We ran DFT-r2SCAN on HfZr4N5 (I4/m) and found that its γ (most stable face and termination, N-rich limit) is 1.56 J/m².

When Hf5N4 (R-3m) is calculated with DFT-r2SCAN, the γ (most stable face and termination, N-rich limit) is 1.65 J/m².

We ran DFT-r2SCAN on ZnZr6N4 (Cmcm) and found that its γ (most stable face and termination, N-rich limit) is 1.65 J/m² and its work function of the most stable termination of the lowest-energy surface in the N-rich limit is 3.19 eV.

When Hf6InN4 (Cmcm) is calculated with DFT-r2SCAN, the γ (most stable face and termination, N-rich limit) is 1.20 J/m² and the work function of the most stable termination of the lowest-energy surface in the N-rich limit is 4.04 eV.

We ran DFT-r2SCAN on Zr5N2 (C2/c) and found that its γ (most stable face and termination, N-rich limit) is 1.76 J/m² and its work function of the most stable termination of the lowest-energy surface in the N-rich limit is 3.65 eV.

When ZrHf5N4 (C2/m) is calculated with DFT-r2SCAN, the γ (most stable face and termination, N-rich limit) is 1.69 J/m².

We ran DFT-r2SCAN on Hf4BN3 (Cmcm) (rich: N) and found that its γ (most stable face and termination, N-rich limit) is 1.44 J/m² and its work function of the most stable termination of the lowest-energy surface in the N-rich limit is 1.81 eV.

We ran DFT-r2SCAN on ZrHf12N7 (R-3) and found that its γ (most stable face and termination, N-rich limit) is 1.71 J/m² and its work function of the most stable termination of the lowest-energy surface in the N-rich limit is 3.38 eV.

When TiSc2N (Immm) is calculated with DFT-r2SCAN, the γ (most stable face and termination, N-rich limit) is 1.27 J/m² and the work function of the most stable termination of the lowest-energy surface in the N-rich limit is 3.17 eV.

We ran DFT-r2SCAN on Zr4BN3 (R-3m) (rich: N) and found that its γ (most stable face and termination, N-rich limit) is 1.49 J/m².

We ran DFT-r2SCAN on Hf3Sc2N4 (P-3m1) and found that its γ (most stable face and termination, N-rich limit) is 1.59 J/m² and its work function of the most stable termination of the lowest-energy surface in the N-rich limit is 2.90 eV.

When HfY2N (Immm) is calculated with DFT-r2SCAN, the γ (most stable face and termination, N-rich limit) is 0.99 J/m² and the work function of the most stable termination of the lowest-energy surface in the N-rich limit is 2.85 eV.

We ran DFT-r2SCAN on GaTi3N2 (P63/mmc) and found that its γ (most stable face and termination, N-rich limit) is 1.69 J/m² and its work function of the most stable termination of the lowest-energy surface in the N-rich limit is 3.56 eV.

We ran DFT-r2SCAN on Hf3AlN2 (P63/mmc) and found that its γ (most stable face and termination, N-rich limit) is 1.81 J/m² and its work function of the most stable termination of the lowest-energy surface in the N-rich limit is 3.41 eV.

When ZrLa4N4 (R-3m) is calculated with DFT-r2SCAN, the γ (most stable face and termination, N-rich limit) is 0.60 J/m² and the work function of the most stable termination of the lowest-energy surface in the N-rich limit is 3.67 eV.

We ran DFT-r2SCAN on Zr6InN4 (Cmcm) and found that its γ (most stable face and termination, N-rich limit) is 1.29 J/m² and its work function of the most stable termination of the lowest-energy surface in the N-rich limit is 4.04 eV.

We ran DFT-r2SCAN on Hf4AlN3 (P63/mmc) and found that its γ (most stable face and termination, N-rich limit) is 1.90 J/m² and its work function of the most stable termination of the lowest-energy surface in the N-rich limit is 3.09 eV.

When Hf4CN3 (R-3m) is calculated with DFT-r2SCAN, the γ (most stable face and termination, N-rich limit) is 1.74 J/m² and the work function of the most stable termination of the lowest-energy surface in the N-rich limit is 2.33 eV.

When TaHfN (P-3m1) (rich: N) is calculated with DFT-r2SCAN, the γ (most stable face and termination, N-rich limit) is 2.55 J/m² and the work function of the most stable termination of the lowest-energy surface in the N-rich limit is 4.57 eV.

We ran DFT-r2SCAN on InHf3N (Cmcm) and found that its γ (most stable face and termination, N-rich limit) is 1.43 J/m² and its work function of the most stable termination of the lowest-energy surface in the N-rich limit is 4.23 eV.

We ran DFT-r2SCAN on Y4N3 (C2/m) (rich: N) and found that its γ (most stable face and termination, N-rich limit) is 1.31 J/m².

We ran DFT-r2SCAN on Ti5N2 (C2/c) and found that its γ (most stable face and termination, N-rich limit) is 2.22 J/m².

When YZr2N3 (P-3m1) (rich: N) is calculated with DFT-r2SCAN, the γ (most stable face and termination, N-rich limit) is 1.45 J/m² and the work function of the most stable termination of the lowest-energy surface in the N-rich limit is 1.81 eV.

We ran DFT-r2SCAN on TaZrN (P4/nmm) and found that its γ (most stable face and termination, N-rich limit) is 1.48 J/m² and its work function of the most stable termination of the lowest-energy surface in the N-rich limit is 1.97 eV.

When Ti4HfN4 (C2/m) (rich: N) is calculated with DFT-r2SCAN, the γ (most stable face and termination, N-rich limit) is 1.75 J/m² and the work function of the most stable termination of the lowest-energy surface in the N-rich limit is 3.05 eV.

We ran DFT-r2SCAN on SnTi3N2 (P63/mmc) and found that its γ (most stable face and termination, N-rich limit) is 1.36 J/m².

When Ti3ZnN2 (P63/mmc) is calculated with DFT-r2SCAN, the γ (most stable face and termination, N-rich limit) is 1.71 J/m² and the work function of the most stable termination of the lowest-energy surface in the N-rich limit is 3.35 eV.

We ran DFT-r2SCAN on InHf4N3 (P63/mmc) and found that its γ (most stable face and termination, N-rich limit) is 1.11 J/m² and its work function of the most stable termination of the lowest-energy surface in the N-rich limit is 4.01 eV.

When AlZr2N MAX phase is calculated with DFT-r2SCAN, the γ (most stable face and termination, N-rich limit) is 1.61 J/m² and the work function of the most stable termination of the lowest-energy surface in the N-rich limit is 3.65 eV.

When Hf4N5 (I4/m) is calculated with DFT-r2SCAN, the γ (most stable face and termination, N-rich limit) is 1.40 J/m² and the work function of the most stable termination of the lowest-energy surface in the N-rich limit is 2.75 eV.

We ran DFT-r2SCAN on Zr3GeN (Cmcm) and found that its γ (most stable face and termination, N-rich limit) is 1.62 J/m² and its work function of the most stable termination of the lowest-energy surface in the N-rich limit is 3.77 eV.